Simulation summary

Crystal; Space group; Method; Result
TaWMoAs2P; Cm; LDA; "mean distance from P to its 6 nearest neighbours 2.497 Å; mean distance from As to its 6 nearest neighbours 2.533 Å"
Ta2Nb2PN3; C2, No. 5; PBEsol; "mean distance from P to its 6 nearest neighbours 2.361 Å; mean distance from N to its 6 nearest neighbours 2.288 Å"
TaNbAs2P2; Cm, No. 8; PBEsol; mean distance from P to its 6 nearest neighbours 2.645 Å
TaNbP2; C2, No. 5; PBEsol; mean distance from P to its 6 nearest neighbours 2.519 Å
CoNiAsP; Pmm2, No. 25; PBEsol; mean distance from P to its 6 nearest neighbours 2.322 Å